Simulation summary

| crystal | symmetry | method | calculated Eg (direct) [eV] |
|---|---|---|---|
| monoclinic CeClMoO4 | C2/m, #12 | HSE06 | 2.71 |